Computed values

A Ta atom (bonded to 1 O at 2.13 Å, 5 N at 2.22 to 2.30 Å and 1 Ta at 2.80 Å; in the electrode's outer plane) in a stack of amorphous HfO2 sandwiched between TaN(001) electrodes was studied in PBEsol ΔSCF on r2SCAN geometries (remark: atoms' shifts narrowly missed their lab check; one small model of the interface), where its Ta 4f binding-energy shift from gaseous TaF5 (Fermi-level reference for the solid, vacuum-level reference for the gas) equals -11.39 eV, its Ta 4f chemical shift from the mean binding energy in the electrode interior equals -0.06 eV, its initial-state shift ΔEB of the Ta 4f level relative to its mean in the interior of the electrode equals -0.04 eV and its screening part of the Ta 4f XPS chemical shift, measured from the mean peak position inside the electrode equals -0.02 eV.